First-principles data

Migration of the S(As)–Va(As) pair in zinc-blende GaAs (charge state +2) was studied in r²SCAN (remark: The guest and the vacancy have formal charges of one sign, so they may repel, and be kept together only by the definition), where its migration barrier for 3D percolation equals 2.26 eV and its highest transition-state energy among solute hops equals 1.86 eV.
Within HSE, Cd vacancy in CdPtGeO5 [C2/c] (remark: further charges may be stable) is found to have a (1−/2−) CTL above the VBM of 1.08 eV and a (1−/2−) CTL below the CBM of 1.29 eV.
Within r²SCAN with HSE06 band edges, a zirconium-for-yttrium substitution in YBiO3 [#161] (in the growth that favours it most) (remark: further charges may be stable) is found to have a formation energy (charge +1, Fermi level at VBM) of -1.97 eV.
Within r²SCAN, a statistically disordered mixed crystal of AgAl0.367Ga0.633O2 [#166] is found to have an enthalpy of mixing of 4.3 meV/atom, a symmetric Margules parameter W of 0.074 eV per shared site, a crystal density of 6.93 g/cc and a departure of the cell volume from Vegard's law (positive if larger) of 0.0 %.
A (110)-oriented surface of LiGe [#88] (top layer Li, then Ge) was studied in r²SCAN, where its surface energy γ equals 0.62 J/m^2.
The hafnium–strontium complex (Hf(La)–Sr(La)) in A-La2O3 was studied in HSE, where its (1+/0) CTL above the VBM equals 0.76 eV, its (1+/0) CTL below the CBM equals 4.55 eV, its (0/1−) CTL above the VBM equals 4.79 eV, its (0/1−) CTL below the CBM equals 0.51 eV, its (1−/2−) CTL above the VBM equals 4.98 eV and its (1−/2−) CTL below the CBM equals 0.33 eV.
A (103)-oriented surface of LaScSi [#139] (top layer half a layer of Sc, then Si) was studied in r²SCAN, where its surface energy γ equals 1.23 J/m^2.
Within r²SCAN+rVV10, a (110)-oriented surface of michenerite (BiPdTe) (top layer Bi, then BiPd2Te) is found to have a work function φ of 4.34 eV.
A neutral vacant niobium site in NbN [#225] (Nb-rich) was studied in r²SCAN, where its formation enthalpy equals -0.01 eV.
S vacancy in Y2S3 [Pnma] (site 4c at 0.27 0.25 0.19) was studied in r²SCAN with HSE06 band edges (remark: further charges may be stable), where its (2+/1+) CTL above the VBM equals 1.37 eV, its (2+/1+) CTL below the CBM equals 0.09 eV, its (1+/0) CTL above the VBM equals 1.43 eV and its (1+/0) CTL below the CBM equals 0.02 eV.
Within r²SCAN, the (100) surface of ZnHfN2 [I41/amd] (ending in ZnHfN2 over ZnHfN2) is found to have a surface energy γ of 1.30 J/m^2.
A (10-12)-oriented surface of BaCaCr2O8 [#164] (top layer O, then CrO3) was studied in r²SCAN, where its calculated electronic band gap of the surface equals 2.34 eV.
A gallium-on-copper antisite defect in Cu3Ga3Te4Se2 [#5] (site 4c at 0.04 0 0.29) was studied in r²SCAN+rVV10 with HSE06 band edges (remark: further charges may be stable), where its ZPL energy for hole capture by the 0 charge state equals 0.69 eV, its Franck–Condon relaxation energy on hole trapping by the 0 charge state equals 0.38 eV, its avg. phonon energy (h⁺ capture at q = 0) equals 7 meV, its lower bound on the Huang–Rhys factor S for hole capture in charge state 0 equals 56.0 and its classical hole capture barrier (q = 0) equals 0.06 eV.
Within r²SCAN with HSE06 band edges, a bismuth-on-platinum antisite defect in Bi2Pt2O7 pyrochlore is found to have an unpaired-electron count n_unp at a net charge of +1 of 0.00, an unpaired-electron count n_unp at a net charge of 0 of 1 and an unpaired-electron count n_unp at a net charge of -1 of 0.00.
Within r²SCAN with HSE06 band edges, an yttrium-on-lanthanum antisite defect in La3YO6 [#148] is found to have an unpaired-electron count n_unp at a net charge of +2 of 0.00, an unpaired-electron count n_unp at a net charge of +1 of 1, an unpaired-electron count n_unp at a net charge of 0 of 0.00 and an unpaired-electron count n_unp at a net charge of -1 of 1.
A random alloy of La0.5Sc0.5VO4 [I41/amd] was studied in r²SCAN, where its E_f equals -3.17 eV atom⁻¹.
Within r²SCAN with HSE06 band edges, an aluminum-for-magnesium substitution in brannerite-type MgV2O6 (remark: further charges may be stable) is found to have an unpaired-electron count n_unp at a net charge of +1 of 0.00 and an unpaired-electron count n_unp at a net charge of 0 of 1.
A vacant oxygen site in Dy(IO3)3 [#14] (site 4e at 0.22 0.21 0.82) was studied in r²SCAN with HSE06 band edges (remark: further charges may be stable), where its unpaired-electron count n_unp at a net charge of +2 equals 0.00, its unpaired-electron count n_unp at a net charge of +1 equals 1 and its unpaired-electron count n_unp at a net charge of 0 equals 0.00.
Within r²SCAN, a (001)-oriented surface of Ni2O(PO4) [#141] (top layer half a layer of Ni, then 2 O) is found to have a directionally averaged tensile surface stress of 0.3 N/m.
A (0001)-oriented surface of YZnGe [#194] (top layer Y, then Zn and, on the other side, top layer Zn, then Ge) was studied in r²SCAN, where its mean E_surf equals 1.52 J/m^2 and its average isotropic surface stress (positive = tensile) equals 0.4 N/m.
Within r²SCAN, a dilute Se dopant in NbS [#187] (remark: it replaces S) is found to have a dissolution enthalpy under solute-saturated conditions of 0.49 eV and a solute relaxation volume of 4.5 Å³ per solute atom.
Within HSE, a statistically disordered mixed crystal of Zn0.743Cd0.257Se [#216] is found to have a calculated band-gap energy (incl. SOC) of 2.03 eV and a calculated E_g bowing factor of 0.43 eV.
The (111) surface of PtSbSe [P213] (ending in Sb over 4 Pt) was studied in r²SCAN, where its work function φ equals 4.74 eV.
Within r²SCAN+rVV10, a (0001)-oriented surface of Pr2Co2I [#194] (top layer half a layer of I, then Pr) is found to have a work function φ of 3.71 eV.